Simulation summary

Within HISS, Mg on Si's site next to a vacancy of O in alpha-quartz SiO2 (P3221) (net spin 0 μB at charge 0 and 1 μB at charge -1, in a metastable form at charge -1) is found to have a mass-weighted displacement ΔQ between the charge states (0/-1) of 10.90 amu^½ Å and a largest displacement of an atom between the charge states (0/-1) of 1.01 Å.